DFT results

Calculations on the reaction O-H* + Si(OMe)4 + MeNH2 → O-Si(OMe)3* + MeOH + MeNH2 (first ligand exchange) on SiO₂(101) (α-cristobalite, 4.9 single silanols/nm²) (1.63 nm² surface cell) with r2SCAN+rVV10 (remark: this method missed its lab check on barriers) yield a reaction barrier with respect to the adsorbed initial state of 0.38 eV, an energy of the transition state with respect to the infinitely separated reactants of -1.52 eV, a transition-state energy relative to the adsorbed products of 0.76 eV and an overall barrier Eb (biggest climb from any state to a downstream state, up to and including desorption) of 1.54 eV.
Calculations on the reaction WF6 → WF5* + F* (dissociative adsorption) on bare monoclinic HfO2(-111) (1.31 nm² cell) with r2SCAN+rVV10 (remark: this method missed its lab check on barriers) yield an energy barrier measured from the adsorbed state of 0.27 eV, a TS energy vs. separated reactants of -2.43 eV and a reverse reaction barrier of 0.33 eV.
Calculations on the etch step *NbOF + *F → NbOF2(g) (the Nb is an adatom, and takes F from the terrace) on Nb(110) + 7.3 F nm⁻² (terrace) (surface unit cell of 1.23 nm²) with rev-vdW-DF2//r2SCAN+rVV10 (remark: not checked against measurements; a higher saddle may lie on the way; a structure isn't fully relaxed; its electronic state is in doubt) yield an activation energy Ea of 0.47 eV and an ETS − E_products(ads) of 0.23 eV.
With RPBE//r2SCAN+rVV10, we obtain for the etch step (*Si)GeBr3 + H(g) → *Si• + GeHBr3(g) (H• breaking the last Ge-Si back bond, from the Ge side) on Si(111), with one H on each top Si atom (1.15 nm² cell) (remark: r2SCAN+rVV10 missed its lab check on barriers; semilocal DFT tends to lower or remove radicals' barriers) an energy barrier from the adsorbed state of 0.29 eV and an ETS relative to the separated reactants of 0.36 eV.
With HSE06-D3(BJ)//r2SCAN+rVV10, we obtain for the etch step (*Si)3CF + HF(g) → (*Si)2CHF + *SiF (HF breaking the C-Si back bond) on fluorine-terminated 4H-SiC(0001̄) with one C-F bond per top-layer C atom (0.98 nm² supercell) (remark: r2SCAN+rVV10 missed its lab check on barriers; on the hexagonally stacked one of this polytype's two terraces; other bonds change too) an activation energy Ea with respect to the adsorbed reactant state of 3.22 eV, an ETS (relative to separated reactants) of 3.14 eV, an activation energy of the reverse reaction of 0.53 eV and an overall energy barrier (largest rise from any state to a later one) of 3.22 eV.
Calculations on the etch step *TiBr + *Br → TiBr2(g) (the Ti is an adatom, and takes Br from the terrace) on Ti(0001) + 0.8 Br nm⁻² (terrace) (surface unit cell of 1.19 nm²) with r2SCAN+rVV10 (remark: not checked against measurements; a higher saddle may lie on the way; a lower path may exist; other bonds change too; r2SCAN+rVV10's magnetism here may be an artefact) yield an activation energy Ea of 0.06 eV and an ETS − E_products(ads) of 0.06 eV.
Calculations on the reaction O-H* + Ti(C5Me5)(OMe)3 → O-Ti(OMe)3* + C5Me5H (first ligand exchange) on hydroxylated anatase TiO2(001), with 4.7 terminal OH per nm² (1.28 nm² cell) with HSE06-D3(BJ)//r2SCAN+rVV10 (remark: r2SCAN+rVV10 missed its lab check on barriers; a barrierless path may exist; a lower path may exist) yield an energy barrier measured from the adsorbed state of 1.63 eV, a TS energy vs. separated reactants of 0.13 eV, a barrier for the back reaction of the adsorbed products of 0.71 eV and a max(Ej − Ei) over all states i and later states j of the reaction path, including the desorbed state of 1.63 eV.
Calculations on the reaction B-N-H* + SiH2Cl2 → B-N-SiH2Cl* + HCl (next cycle's ligand exchange; following N-H* + BCl3 → N-BCl2* + HCl and then N-BCl2* + NH3 → N-BCl(NH2)* + HCl and then N-BCl(NH2)* + NH3 → N-B(NH2)2* + HCl; the grafted B is bonded to one NH of the surface) on NH₂/NH-terminated β-Si₃N₄(0001) (6.0 and 6.0 nm⁻², respectively) (1.50 nm² surface cell) with rev-vdW-DF2//r2SCAN+rVV10 (remark: r2SCAN+rVV10 missed its lab check on barriers) yield a reaction barrier with respect to the adsorbed initial state of 0.46 eV, an energy of the transition state with respect to the infinitely separated reactants of -0.17 eV, a transition-state energy relative to the adsorbed products of 0.69 eV and an overall barrier Eb (biggest climb from any state to a downstream state, up to and including desorption) of 1.12 eV.
Calculations on the reaction Ge-Ge + H2 → Ge-H + H-Ge of one molecule with one Ge-Ge bond in glassy GeSe (reaction at the bond whose TS lies lowest of those examined) with r2SCAN+rVV10 (remark: barely checked against measurements; a learned potential made the glass; probably about 0.2 eV too low, to judge by coupled cluster on molecules) yield a transition-state energy above the molecule's lowest state beside the bond of 0.41 eV.
Calculations on the reaction C2H5* → H* + C2H4(g) (β-hydride elimination; the group's β H atom goes to a surface P atom that is bonded to its site) at two bonded surface atoms (Ga-C2H5 and bare P) on otherwise bare GaP(110) (surface cell area 1.25 nm²) with HSE06-D3(BJ)//r2SCAN+rVV10 (remark: not checked against measurements) yield a reaction barrier of 1.16 eV, a barrier for the back reaction of the adsorbed products of 0.52 eV and a max(Ej − Ei) over all states i and later states j of the reaction path, including the desorbed state of 1.26 eV.
Calculations on the reaction Si-H + HCl → Si-Cl + H2 of one molecule with one Si-H bond in hydrogenated amorphous silicon (a-Si:H) containing 10% hydrogen (H₁₂Si₁₀₈ supercell) (typical-bond average, N = 3) with r2SCAN on r2SCAN+rVV10 geometries (remark: barely checked against measurements; a learned potential made the glass; probably about 0.2 eV too low, to judge by coupled cluster on molecules) yield a transition-state energy above the molecule's lowest state beside the bond of 0.28 eV.
Calculations on the etch step (*As)(*Cl)GaCl2 → the surface without it + GaCl3(g) (GaCl3 leaving; once the site has reacted with 3 Cl2) on bare In0.5Ga0.5As(110) (1.46 nm² cell) with HSE06-D3(BJ)//r2SCAN+rVV10 (remark: not checked against measurements; no saddle was found; the alloy is an ordered stand-in) yield an activation energy Ea of 1.35 eV.
With rev-vdW-DF2//r2SCAN+rVV10, we obtain for the ligand transfer F* + AlCl3 → Cl* + AlFCl2, which hands Cl to a top La atom (originally bonded to 9 F) on (0001) LaF₃ surface (surface unit cell of 1.33 nm²) (remark: r2SCAN+rVV10 missed its lab check on barriers; a higher saddle may lie on the way; a lower path may exist) an energy barrier from the adsorbed state of 0.88 eV, an ETS relative to the separated reactants of -1.10 eV, an ETS − E_products(ads) of 1.43 eV and a largest cumulative energy rise from any state to a later one on the reaction and desorption pathway of 2.18 eV.
With r2SCAN on r2SCAN+rVV10 geometries, we obtain for the reaction Ge-O + NH3 → Ge-NH2 + H-O of one molecule with one Ge-O bond in amorphous GeO2 (at one 1.76 Å bond picked as typical, with the attacked Ge bonded to O at 1.76, O at 1.76, O at 1.76 and O at 1.77 Å, and the leaving O to 2 Ge at an angle of 126° to the bond) (remark: barely checked against measurements; a learned potential made the glass; other bonds change too; probably about 0.2 eV too low, to judge by coupled cluster on molecules; the highest of 2 saddles; includes the molecule's move from another atom, where it may react more easily; a higher saddle may lie on the way) a transition-state energy above the molecule's lowest state beside the bond of 1.95 eV.
With r2SCAN+rVV10, we obtain for the etch step *OH + *OH → *O + H2O(g) (H2O forming from OH and a neighbouring OH; once the site has reacted with 2 HF) on amorphous-phase Al₂O₃ with a clean, unfunctionalized surface (at a site with one O that starts bonded to H at 0.97, Al at 1.86 and Al at 1.87 Å, whose 0.97 Å bond breaks, 1.11 nm² cell) (remark: not checked against measurements; one patch of a glass that a learned potential made; the initial surface may have a lower form) an activation barrier of 1.51 eV and a transition-state energy relative to the adsorbed products of 0.24 eV.
With r2SCAN+rVV10, we obtain for the reaction P(SiH3)3(g) + Cl* → P(SiH3)2* + SiH3Cl(g) (exchange with a surface group; the two bonds swap partners) at a surface Sn atom next to Ge on Cl-covered Ge(001)-2×1 (2.56 nm² cell) (remark: not checked against measurements) an energy barrier measured from the adsorbed state of 0.75 eV, a TS energy vs. separated reactants of 0.20 eV, a barrier for the back reaction of the adsorbed products of 0.73 eV and a max(Ej − Ei) over all states i and later states j of the reaction path, including the desorbed state of 0.75 eV.
Calculations on the etch step (*Ge)Ge(OH)3 + H2O(g) + NH3(g) → *GeH + Ge(OH)4(g) + NH3(g) (H2O breaking the last Ge-Ge back bond, with NH3 as the proton's relay; once the site has reacted with 2 H2O) on (111) surface of germanium with every outermost atom terminated by a single hydrogen atom (1.25 nm² supercell) with r2SCAN+rVV10 (remark: this method missed its lab check on barriers) yield an activation energy Ea with respect to the adsorbed reactant state of 0.98 eV, an ETS (relative to separated reactants) of -0.03 eV and a max(E_later − E_earlier) over all pairs of states on the reaction pathway, desorption included of 1.02 eV.
Calculations on the reaction SiHCl* → SiCl* + H* (decomposition of an adsorbed fragment; the group's H moves to a surface Si atom that is two bonds from its site) bridging the two atoms of one dimer (Si and Si) on otherwise clean Si0.5Ge0.5(001)-2×1, strained to the lattice of Si (−2.0%) (2.36 nm² cell) with HSE06-D3(BJ)//r2SCAN+rVV10 (remark: r2SCAN+rVV10 missed its lab check on barriers; one random arrangement of the alloy) yield a reaction barrier of 1.36 eV and a reverse reaction barrier of 1.13 eV.
Calculations on the reaction O-H* + TiCl4 → O-TiCl3* + HCl (first ligand exchange) on bixbyite Y₂O₃(111) ALD starting surface with 3.1 bridging hydroxyls (OH) per nm² (surface cell area 1.94 nm²) with HSE06-D3(BJ)//r2SCAN+rVV10 (remark: r2SCAN+rVV10 missed its lab check on barriers; a lower path may exist) yield an energy barrier measured from the adsorbed state of 0.83 eV, a TS energy vs. separated reactants of -2.73 eV and a barrier for the back reaction of the adsorbed products of 0.03 eV.
Calculations on the reaction H* + H* → H2(g) (recombinative desorption) at two neighbouring top atoms (Al-H and Al-H) on hydrogen-covered AlN(0001) (H on three of every four top atoms, 1.00 nm² cell) with rev-vdW-DF2//r2SCAN+rVV10 (remark: r2SCAN+rVV10 missed its lab check on barriers; a higher saddle may lie on the way) yield an energy barrier of 2.16 eV, a reverse activation energy from an intermediate of 0.30 eV and an overall barrier Eb (biggest climb from any state to a downstream state, up to and including desorption) of 2.44 eV.
With rev-vdW-DF2//r2SCAN+rVV10, we obtain for the reaction N-TaCl4* + NH2 → N-TaCl3(NH2)* + Cl (ligand's substitution by a radical; following N-H* + TaCl5 → N-TaCl4* + HCl; the grafted Ta is bonded to one N of the surface) on θ-TaN(0001), with a full layer of NH in the places of the next N (0.89 nm² cell) (remark: not checked against measurements; its electronic state is in doubt) an energy barrier measured from the adsorbed state of 0.37 eV, a TS energy vs. separated reactants of -0.89 eV, a barrier for the back reaction of the adsorbed products of 0.94 eV and a max(Ej − Ei) over all states i and later states j of the reaction path, including the desorbed state of 2.13 eV.
Calculations on the etch step CHF3(g) → CHF2 (on 1 S) + F (on 1 Zn) (CHF3 breaking its C-F bond) on clean zincblende ZnS(110) (surface unit cell of 1.22 nm²) with rev-vdW-DF2//r2SCAN+rVV10 (remark: not checked against measurements) yield an energy barrier from the adsorbed state of 1.56 eV, an ETS relative to the separated reactants of 1.32 eV, an Ea,rev of 0.98 eV and an overall barrier (largest rise from any state to a later one) of 1.56 eV.
With rev-vdW-DF2//r2SCAN+rVV10, we obtain for the etch step *GaF + *NH + HF(g) → *GaF-F + *NH-H (HF splitting its H-F bond over GaF and NH) on F/H-terminated GaN(101̄0) (one F per surface Ga, one H per surface N) (0.99 nm² supercell) (remark: not checked against measurements) an activation energy Ea with respect to the adsorbed reactant state of 1.72 eV, an ETS (relative to separated reactants) of 1.20 eV and an activation energy of the reverse reaction of 0.31 eV.
With r2SCAN+rVV10, we obtain for the etch step *Ga + *OH + HF(g) + NH3(g) → *Ga-F + H2O(g) + NH3(g) (HF turning OH into H2O, with NH3 as the proton's relay) on OH/H-terminated GaAs(110) (OH on every top Ga, H on every top As) (surface unit cell of 1.35 nm²) (remark: not checked against measurements; a lower path may exist; the surface is metastable, as it has a lower form) an energy barrier from the adsorbed state of 0.17 eV, an ETS relative to the separated reactants of -1.22 eV, an ETS − E_products(ads) of 0.48 eV and a largest cumulative energy rise from any state to a later one on the reaction and desorption pathway of 1.30 eV.
Calculations on the etch step *Zr + *OH + HF(g) + NH3(g) → *Zr-F + H2O(g) + NH3(g) (HF turning OH into H2O, with NH3 as the proton's relay) on hydroxylated monoclinic ZrO2(-111), with 2.3 terminal OH, 2.3 bridging OH and 2.3 H2O per nm² (1.33 nm² cell) with HSE06-D3(BJ)//r2SCAN+rVV10 (remark: not checked against measurements; a higher saddle may lie on the way; the saddle covers only a later part of the step) yield an activation energy Ea with respect to the adsorbed reactant state of 0.12 eV and an ETS (relative to separated reactants) of -1.98 eV.
Calculations on the etch step *ReF4 + *F → ReF5(g) (the Re is an adatom, and takes F from the terrace) on Re(0001) + 8.6 F nm⁻² (terrace) (surface unit cell of 1.05 nm²) with RPBE//r2SCAN+rVV10 (remark: not checked against measurements; the reference surface relaxed to a lower form; the surface rearranged as it relaxed) yield an activation energy Ea of 0.55 eV and an ETS − E_products(ads) of 0.46 eV.
With r2SCAN+rVV10, we obtain for the reaction W(NtBu)2(NMe2)2 → W(NtBu)2(NMe2)* + NMe2* (dissociative adsorption) on bare TiN(100) (1.16 nm² cell) (remark: this method missed its lab check on barriers; a lower path may exist; crowded by its periodic images) an energy barrier measured from the adsorbed state of 1.09 eV, a TS energy vs. separated reactants of -2.24 eV, a reverse reaction barrier of 0.34 eV and an overall energy barrier (largest rise from any state to a later one) of 1.09 eV.
With RPBE//r2SCAN+rVV10, we obtain for the reaction Cl* + AlMe2* → AlMe2Cl (ligand's removal by a reducing agent's fragment; following AlMe2Cl → AlMe2* + Cl*; the grafted Al is bonded to four W of the surface) on bare W(110) facet (surface cell area 1.13 nm²) (remark: not checked against measurements; the starting surface has a lower form) a reaction barrier of 0.35 eV and a max(Ej − Ei) over all states i and later states j of the reaction path, including the desorbed state of 1.24 eV.
Calculations on the etch step SF4(g) → F (on 1 Ga) + SF3 (on 1 Sb) (SF4 breaking its S-F bond) on uncovered GaSb (110) crystal face (1.58 nm² supercell) with r2SCAN+rVV10 (remark: not checked against measurements; no saddle was found; the barrier from the intact adsorbed state is unknown) yield a kinetic barrier from the starting point of the reaction pathway of 0.00 eV.
With r2SCAN+rVV10, we obtain for the etch step *OH + *OH → *O + H2O(g) (H2O forming from OH and a neighbouring OH; once the site has reacted with 2 HCl) on bare hexagonal La₂O₃(0001) (1.20 nm² supercell) (remark: not checked against measurements; other bonds change too; the initial surface may have a lower form) an activation barrier of 0.93 eV, a transition-state energy relative to the adsorbed products of 0.25 eV and a max(E_later − E_earlier) over all pairs of states on the reaction pathway, desorption included of 1.43 eV.
Calculations on the reaction O-SnMe3* + H2O → O-SnMe2(OH)* + CH4 (co-reactant's ligand exchange; following O-H* + SnMe4 → O-SnMe3* + CH4; the grafted Sn is bonded to one O of the surface) on bixbyite In₂O₃(111) ALD starting surface with 3.4 bridging hydroxyls (OH) per nm² (surface cell area 1.78 nm²) with r2SCAN+rVV10 (remark: this method missed its lab check on barriers; a higher saddle may lie on the way; the barrier may be largely the molecule's release from another site) yield an energy barrier measured from the adsorbed state of 1.49 eV, a TS energy vs. separated reactants of 0.40 eV and a barrier for the back reaction of the adsorbed products of 1.48 eV.
Calculations on the etch step CH2F2(g) → CH2F (on 1 O and 1 Zn) + F (on 1 Zn), with the surface's Zn-O formed, and Zn-O parted (CH2F2 breaking its C-F bond) on clean wurtzite ZnO(101̄0) surface (1.34 nm² supercell) with r2SCAN+rVV10 (remark: not checked against measurements) yield an activation energy Ea with respect to the adsorbed reactant state of 1.49 eV, an ETS (relative to separated reactants) of 0.77 eV and an activation energy of the reverse reaction of 2.40 eV.